At the r2SCAN level, TiMnTe₄ (C2/m) shows a near-Fermi-level density of states (DOS, window half-width ≈ 0.2 eV) of 0.402 states/eV per atom, a near-E_F spin polarization of 56.83 % and a largest local magnetic moment (spin contribution) of 3.694 μ_B.

At the LAK level, Na₄MgSi₂Se₆ (C2) (-3% uniaxial strain along [100], other dimensions held) (remark: doubtful) shows a directionally averaged hole effective mass (harmonic mean) of 1.433 m_0.

According to rev-vdW-DF2, Nb₂ZrSeTe₅ (P3m1) (+1.2% biaxial strain in the (0001) plane) has an average volume per atom of 27.1 A^3/atom.

At the rSCAN level, YZrSbO6 (P-31c) (remark: doubtful: it includes the strain energy of another functional's geometry) shows a heat of formation of -3.00 eV/atom.